HSE06 run on m-HfO2, Ba-W pair (Ba_Hf–W_Hf), charge -1, spin 1/2, about C1 symmetry, nucleus: W with 6 O at 1.76 to 2.11 Å, part of the defect and with the most spin (remark: transition-metal guests' couplings missed their lab check; the orbital term is left out, and may be large; the isotropic part lacks core polarization; in a test radical the isotropic part was over 25% off the all-electron value) finished: axial ¹⁸³W hyperfine coupling b (A∥ = a + 2b) = -37.7 MHz